Formula  Space group  Method  Remark  Alloy formation energy referenced to the P63/mmc phases of magnesium and silver [meV/atom]
Mg3Ag  Immm, orthorhombic  PBE  doubtful: the cell and its end members may not have kept one structure  -110.2